DFT results

When C9H15NO7S (P1) is calculated with HSE06, the calculated band gap is 6.92 eV.
We ran r²SCAN on AgCuMgF6 (silver copper magnesium fluoride) (P-31c) and found that its bulk over shear modulus is 3.31, its longitudinal sound speed is 4.56 km/s, its transverse sound speed is 2.12 km/s, its mean sound speed is 2.38 km/s, its Debye temperature is 304 K and its minimum lattice thermal conductivity is 0.90 W/(m K).